{"formula": "BiAgCs₂Br₆", "sg": "Fm-3m", "case": "+1.5% (001) biaxial strain", "xc": "r2SCAN meta-GGA", "energy relative to the unstrained cell [meV/atom]": 1.947, "mean in-plane stress, positive in tension [GPa]": 0.582}
{"formula": "CdNaAs", "sg": "F-43m", "xc": "DFT (PBEsol)", "shear modulus (Hill average) [GPa]": 25.59, "Young's modulus (Hill average) [GPa]": 64.39, "elastic constant C11 [GPa]": 80.52, "elastic constant C12 [GPa]": 26.24, "elastic constant C44 [GPa]": 24.61, "Poisson's ratio (Hill average)": 0.258}
{"formula": "SnZnSe2", "sg": "R3m", "xc": "rVV10", "energy of formation [eV/atom]": -0.43}
{"formula": "ScAl₃O₆", "sg": "R-3", "xc": "MACE-MPA-0 (machine-learned potential)", "volume [Å³/atom]": 9.9}
{"formula": "Al₂SrTe₄", "sg": "I422", "xc": "DFT (PBEsol)", "static permittivity": 12.5}
{"formula": "CdMgTe₂", "sg": "P-4m2", "xc": "MACE-MPA-0+D3(BJ) (machine-learned potential)", "volume [Å³/atom]": 34.1}
{"formula": "HSbS₂", "sg": "C2/m", "case": "(010)-plane biaxial strain: +2.4%, cell clamped out of plane", "xc": "HSE06+D3(BJ)", "lowest optical phonon at the zone centre (negative if imaginary) [cm⁻¹]": -51.50}
{"formula": "Pb₄Se₂STe", "sg": "Cm", "case": "+2% strain along [001], no Poisson relaxation", "xc": "HISS+SOC", "remark": "doubtful: the k-points may have missed a band edge, or a crossing of bands", "calculated band gap [eV]": 0.87}
{"formula": "Bi₄Au₃AgSr₄", "sg": "Cm", "xc": "r2SCAN meta-GGA", "density [g/cm³]": 8.703, "mean distance to the nearest neighbour [Å]": 3.030, "lattice constant a [Å]": 19.48, "lattice constant b [Å]": 4.866, "lattice constant c [Å]": 8.412, "β of the conventional cell [°]": 115.6}
{"formula": "BeS", "sg": "P4₂/mnm", "case": "+1% strain along [001], no Poisson relaxation", "xc": "DFT-LDA", "energy relative to the unstrained cell [meV/atom]": 0.858, "uniaxial stress, positive in tension [GPa]": 1.973}
{"formula": "Ta2Mo", "sg": "Cmcm", "xc": "r2SCAN meta-GGA", "lattice constant a [Å]": 3.231, "lattice constant b [Å]": 13.66, "lattice constant c [Å]": 4.651, "density [g/cm³]": 14.81, "mean distance to the nearest neighbour [Å]": 2.726}
{"formula": "Co₃FeCa₂Si₂P₂", "sg": "C2", "case": "(001)-plane biaxial strain: +2.4%, cell clamped out of plane", "xc": "PET-MAD-S 1.6 (machine-learned potential)", "remark": "without LO-TO splitting", "top optical phonon [cm-1]": 383}
{"formula": "MgLi₂SiSe₃S", "sg": "P1", "xc": "PET-OMAD-S (machine-learned potential)", "energy of formation [eV/atom]": -1.02}
{"formula": "CdCa₄Te₅", "sg": "I4/mmm", "xc": "HSE06 hybrid DFT", "calculated band gap [eV]": 1.24}
{"formula": "BiInY₆O₂", "sg": "Fm-3m", "xc": "HSE12", "calculated band gap [eV]": 0.00}
{"formula": "SnTi₂O₆", "sg": "P-31m", "xc": "rigid-ion Morse (force field)", "elastic constant C44 [GPa]": 129.1, "Poisson's ratio (Hill average)": 0.259, "longitudinal speed of sound in a polycrystal [km/s]": 8.436, "transverse speed of sound in a polycrystal [km/s]": 4.811, "elastic Debye temperature [K]": 717.1}